DFT results

hexagonal C(0001) on a PbFCl-type LaSF(001) substrate; r²SCAN+rVV10 with HSE06 band edges (remark: this method failed a lab check: a barrier's change between two metals on one substrate); electron injection barrier: 0.15 eV; hole injection barrier: 2.20 eV
Zr_Ni at the NiSi(101)/Si(111) interface, sheet concentration of 1.95×10¹⁴ atoms/cm²; DFT (r2SCAN) (remark: another sort of site lies lower; a lone dopant may differ; an idealized interface; this method failed its lab check); electron SBH: 0.48 eV; Φ_Bp: 0.30 eV
HfO₂(111) (baddeleyite type)–TiN(001) interface; r²SCAN+rVV10 with HSE06 band edges; electron injection barrier: 1.00 eV; vs experimental value: TiN on HfO2: Schottky barrier for electrons = 2.6 eV (polycrystalline ALD film)
V/Ge(100) Schottky junction; r²SCAN with HSE06 band edges; electron injection barrier: 0.57 eV; hole injection barrier: 0.08 eV
Pm-3n Nb3Pt(111) on P63/mmc BN(0001); r²SCAN+rVV10 with HSE06 band edges (remark: this method failed a lab check: a barrier's change between two metals on one substrate); electron injection barrier: 1.92 eV; hole injection barrier: 3.60 eV
SnO2-ended cubic perovskite-structured BaSnO₃(001)–CuZn(110) interface; r²SCAN+rVV10 with HSE06 band edges; electron injection barrier: 0.00 eV
Ru₂Si/Si(100) Schottky junction, with interfacial Sn; r²SCAN with HSE06 band edges (remark: this method failed its lab check); electron injection barrier: 0.66 eV; hole injection barrier: 0.46 eV
ZrNi₂Ga/AlGaN₂(0001) Schottky junction; r²SCAN with HSE06 band edges (remark: this method failed its lab check); electron injection barrier: 1.11 eV; hole injection barrier: 3.07 eV
MoS₂ monolayer on a CoSi₂(111) electrode; r²SCAN+rVV10 with HSE06 band edges (remark: this method failed a lab check: a barrier's change between two contacts, against spectra); electron injection barrier: 0.987 eV; hole injection barrier: 1.09 eV
La₃Sn₇/SiGe(100) Schottky junction; r²SCAN with HSE06 band edges (remark: this method failed its lab check); electron injection barrier: 0.56 eV; hole injection barrier: 0.47 eV
delafossite PtCoO₂(0001) on a tetragonal InGaSb₂(100) [zincblende (110)] substrate; r²SCAN+rVV10 with HSE06 band edges (remark: this method failed a lab check: a barrier's change between two metals on one substrate); electron injection barrier: -0.17 eV; hole injection barrier: 0.28 eV
ZrC on AlGaN2(0001); r²SCAN with HSE06 band edges (remark: this method failed its lab check); electron injection barrier: 0.58 eV; hole injection barrier: 3.61 eV
rhombohedral oxyfluoride-structured YOF(0001)–Au(111) interface; r²SCAN+rVV10 with HSE06 band edges; electron injection barrier: 4.00 eV
In_Si at the NiSi₂(110)/Si(110) interface, sheet concentration of 1.59×10¹⁴ atoms/cm²; DFT (r2SCAN) (remark: an idealized interface; this method failed its lab check); electron SBH: 0.38 eV; Φ_Bp: 0.40 eV
Hf5Ga3 on Si(110); r²SCAN with HSE06 band edges (remark: this method failed its lab check); electron injection barrier: 0.61 eV; hole injection barrier: 0.51 eV
RhSi on SiGe(110); r²SCAN with HSE06 band edges; electron injection barrier: 0.81 eV; hole injection barrier: 0.22 eV